DFT results

[DFT-r2SCAN] KZnSb in P-6m2: G-modulus = 19 GPa, Young's modulus of elasticity = 47 GPa
[r2SCAN+rVV10] zinc-blende InAs in F-43m: G-modulus = 28.6 GPa, Young's modulus of elasticity = 74 GPa [observed: shear modulus = 30.5 GPa (isotropic average), Young's modulus = 74 GPa]
[r2SCAN+D4] C6O3N6 in P63/m, no. 176: G-modulus = 4 GPa, Young's modulus of elasticity = 10 GPa
[DFT-r2SCAN] Sc4Mn4Si7 in I4/mmm, no. 139: G-modulus = 86.6 GPa, Young's modulus of elasticity = 204 GPa
[DFT-r2SCAN] NbNiB2 in Pnma, no. 62: G-modulus = 188 GPa, Young's modulus of elasticity = 463 GPa
[DFT-r2SCAN] YCo2Si2 in I4/mmm: G-modulus = 109 GPa
[r2SCAN+U] CrVW2O8 in C2/m, no. 12: G-modulus = 113 GPa, Young's modulus of elasticity = 292 GPa
[DFT-r2SCAN] CsCl-type ScMg: G-modulus = 32 GPa, Young's modulus of elasticity = 79 GPa
[DFT-r2SCAN] Y2MnFeO6 in P21/c, no. 14: G-modulus = 83 GPa, Young's modulus of elasticity = 218 GPa
[DFT-r2SCAN] aluminum antimonate in Cmmm, no. 65: G-modulus = 135 GPa, Young's modulus of elasticity = 337 GPa
[r2SCAN+rVV10] Ba5As2O2 in Ima2: G-modulus = 17 GPa, Young's modulus of elasticity = 46 GPa
[r2SCAN+U] FeCr2O4 in I41/amd: G-modulus = 72 GPa, Young's modulus of elasticity = 191 GPa [observed: FeCr2O4 (chromite, spinel, Fd-3m): shear modulus = 104.9 GPa (single crystal, 298 K)]
[DFT-r2SCAN] RhSbAs in P21/c, no. 14: G-modulus = 81 GPa, Young's modulus of elasticity = 202 GPa
[r2SCAN+rVV10] In2GeSe in I-42d, no. 122: G-modulus = 22 GPa, Young's modulus of elasticity = 57 GPa
[DFT-r2SCAN] hafnium nitride in P63/mmc, no. 194: G-modulus = 190 GPa, Young's modulus of elasticity = 464 GPa [observed: HfN (fcc, Fm-3m): Young's modulus = 530 GPa; HfN (rock salt, Fm-3m): shear modulus = 174 GPa]
[r2SCAN+U] manganese metagermanate ilmenite: G-modulus = 70 GPa, Young's modulus of elasticity = 186 GPa